{"compound": "Ce-doped o-ZrO2 (Pca2₁) at 12.5% of the cation sites, with the dopants layered in successive adjacent cation planes perpendicular to a", "system": "stress-free, Zr28Ce4O64 cell", "method": "r²SCAN+rVV10", "remark": "not checked against measurements", "⟨ε∞⟩": 5.31}
{"compound": "Hf0.5Zr0.5O2 with the monoclinic P21/c structure and dual cation substitution by Y (12.5%) and Mo (6.25%)", "system": "stress-free, one quasi-random Hf13Zr13Y4Mo2O64 cell", "method": "DFT-r2SCAN", "remark": "not checked against measurements", "⟨ε∞⟩": 4.84}
{"compound": "tetragonal (P42/nmc) ZrO2 with La on 3.12% of the cation sites and V on 3.12% of the cation sites", "system": "stress-free, one quasi-random Zr30LaVO64 cell", "method": "DFT-PBEsol", "remark": "not checked against measurements", "⟨ε∞⟩": 5.61}
{"compound": "Ti-doped tetragonal Hf0.25Zr0.75O2 (P42/nmc) with 6.25% of the cation sites substituted", "system": "stress-free, one quasi-random Zr23Hf7Ti2O64 cell", "method": "DFT-PBEsol", "remark": "not checked against measurements; the cell is held, and may deform if free", "⟨ε∞⟩": 5.56}
{"compound": "tetragonal (P42/nmc) Hf0.5Zr0.5O2 with Pr on 18.8% of the cation sites and compensating vacancies on 4.69% of the O sites", "system": "stress-free, one quasi-random Hf13Zr13Pr6O61 cell", "method": "DFT-HSE06", "remark": "not checked against measurements; the tetragonal cell is distorted, and is tetragonal only on average; the cell is held, and may deform if free; nearer to cubic than to tetragonal", "⟨ε∞⟩": 4.45}
{"compound": "S-doped monoclinic HfO2 (P21/c) with S on 6.25% of anion sites", "system": "stress-free, Hf32O60S4 cell", "method": "r²SCAN+rVV10", "remark": "not checked against measurements", "⟨ε∞⟩": 5.03}
{"compound": "monoclinic (P21/c) ZrO2 with Ge on 3.12% of the cation sites and Ce on 3.12% of the cation sites", "system": "stress-free, one quasi-random Zr30GeCeO64 cell", "method": "DFT-PBEsol", "remark": "not checked against measurements", "⟨ε∞⟩": 5.35}
{"compound": "Sn-doped tetragonal Hf0.5Zr0.5O2 (P42/nmc) with 6.25% of the cation sites substituted", "system": "clamped to the polar phase's (111) plane at -2% biaxial strain, in its own lowest orientation, one quasi-random Hf15Zr15Sn2O64 cell", "method": "DFT-r2SCAN", "remark": "not checked against measurements; the tetragonal cell is distorted, and is tetragonal only on average", "⟨ε∞⟩": 4.72}